Calculated properties

Task: estimate the r2SCAN with hybrid band edges result for the a-Si0.8La0.2O1.63N0.18/GaN interface (remark: a learned potential made the glass).
Answer: valence band offset (semiconductor relative to the insulator) 1.345 eV

Q: What does r2SCAN with HSE06 band edges give for the Pt3Te4/4H-SiC (0001) contact (remark: this method failed its lab check)?
A: The Schottky barrier to the conduction band is 1.09 eV and the Schottky barrier to the valence band is 2.05 eV.

Task: estimate the r2SCAN with HSE06 band edges result for the NiZn/Si (001) contact (remark: this method failed its lab check).
Answer: Schottky barrier to the conduction band 0.55 eV and Schottky barrier to the valence band 0.57 eV

Task: estimate the r2SCAN meta-GGA result for the Sc3RuC4/Si (111) contact.
Answer: interface energy per unit area 0.36 J m-2

Q: What does r2SCAN meta-GGA give for the Ni2B/H-terminated diamond (111) contact?
A: The interface energy per unit area is 1.52 J m-2.

Task: estimate the r2SCAN+rVV10 with HSE06 band edges result for cubic SrTiO3 (110) with a cubic GaN (110) overlayer.
Answer: valence band offset (film relative to the substrate) 1.37 eV and conduction band offset (film relative to the substrate) 1.03 eV
In the lab, the interface of GaN with SrTiO3 shows a valence band offset of 0.1 eV (GaN's edge is the higher, MBE film, XPS) and a conduction band offset of 0.2 eV (GaN's edge is the higher, MBE film, XPS).

Task: estimate the r2SCAN+rVV10 result for cubic MgS (100) covered by hexagonal Pt2B (0001).
Answer: shortest nearest-neighbor distance across the interface 2.45 angstrom and interface dipole (ID) 2.18 eV

Q: What does HSE06 with spin–orbit coupling give for CdSe0.9375Te0.0625/GaSb, pseudomorphic on GaSb(110)?
A: The valence band offset (first layer relative to the second layer) is -1.360 eV, the computed bandgap of the first layer is 1.303 eV and the computed bandgap of the second layer is 0.593 eV.